Simulation summary

- isolated Bi adatom on Nb(110): r2SCAN+rVV10 closest Nb separation at the diffusion saddle point (lowest-barrier hop) 2.84 Å, height above the topmost atom of the clean surface at the saddle point of the lowest-barrier hop 2.29 Å, Bader partial charge at the lowest-barrier hop's transition state -0.57 e, absolute value of the Hirshfeld-projected spin moment on the adatom, easiest-hop TS 0.00 μ_B